Calculated properties

single Bi adatom at a close-packed step on vicinal Ir(100); transition-state theory on PBEsol with r2SCAN+rVV10's prefactor (remark: the same calculation in r2SCAN+rVV10 missed its lab check on barriers); terrace site-to-site jump frequency per path at 25 °C: 0.00015 s⁻¹; terrace site-to-site jump frequency per path at 100 °C: 0.26 s⁻¹; terrace site-to-site jump frequency per path at 250 °C: 1200 s⁻¹; terrace site-to-site jump frequency per path at 400 °C: 130000 s⁻¹
a single Al adatom at an A step (with a square microfacet), with In in every second site of its edge, of Al(111); transition-state theory on r2SCAN+rVV10 (remark: this method missed its lab check on barriers; the adatom is metastable, as it's lower once it enters or rearranges the surface; the added element's arrangement is assumed; only a scale, as the barrier is under 3 kT); terrace site-to-site jump frequency per path at 25 °C: 4e+11 s⁻¹; terrace site-to-site jump frequency per path at 100 °C: 6.2e+11 s⁻¹; terrace site-to-site jump frequency per path at 250 °C: 1e+12 s⁻¹; terrace site-to-site jump frequency per path at 400 °C: 1.3e+12 s⁻¹
single adatom of Ir at a step of type A (square microfacet) on Re(0001); transition-state theory on PBEsol with r2SCAN+rVV10's prefactor (remark: the same calculation in r2SCAN+rVV10 missed its lab check on barriers); terrace site-to-site jump frequency per path at 25 °C: 6.1 s⁻¹; terrace site-to-site jump frequency per path at 100 °C: 1300 s⁻¹; terrace site-to-site jump frequency per path at 250 °C: 620000 s⁻¹; terrace site-to-site jump frequency per path at 400 °C: 1.9e+07 s⁻¹
single adatom of Au at a step of type A (square microfacet) on Pt(111); transition-state theory on r2SCAN+rVV10 with PBEsol's prefactor (remark: this method missed its lab check on barriers; the slab's magnetism may be an artefact); terrace site-to-site jump frequency per path at 25 °C: 1.1e+09 s⁻¹; terrace site-to-site jump frequency per path at 100 °C: 4.5e+09 s⁻¹; terrace site-to-site jump frequency per path at 250 °C: 2.3e+10 s⁻¹; terrace site-to-site jump frequency per path at 400 °C: 5.7e+10 s⁻¹
single Fe atom adsorbed at the B step edge (triangular microfacet) of Hf(0001); transition-state theory on r2SCAN+rVV10 with PBEsol's prefactor (remark: this method missed its lab check on barriers; the adatom is metastable, as it's lower once it enters or rearranges the surface; functionals disagree on its spin; the slab's magnetism may be an artefact; only a scale, as the barrier is under 3 kT); terrace site-to-site jump frequency per path at 100 °C: 6.4e+11 s⁻¹; terrace site-to-site jump frequency per path at 250 °C: 1.3e+12 s⁻¹; terrace site-to-site jump frequency per path at 400 °C: 1.9e+12 s⁻¹